Computed values

r²SCAN predicts that a Pd interstitial defect in orthorhombic CN4Si2 in Aea2, orthorhombic (remark: the spin is unsure; a lower state may be missing) has a local moment on the Pd atom (charge -1, in its PAW sphere) of 0.13 μB.
r²SCAN predicts that Pd at the Al position in monoclinic Al7InN8 in Cm, monoclinic (alloy with ordered site occupancy, 2a crystallographic site with 4 adjacent nitrogen atoms, 1.91 Å away on average) (remark: the spin is unsure) has a local moment on the Pd atom (charge +2, in its PAW sphere) of 0.40 μB, a local moment on the Pd atom (charge +1, in its PAW sphere) of 0.82 μB, a local moment on the Pd atom (charge 0, in its PAW sphere) of 1.32 μB, a local moment on the Pd atom (charge -1, in its PAW sphere) of 1.04 μB and a local moment on the Pd atom (charge -2, in its PAW sphere) of 0.62 μB.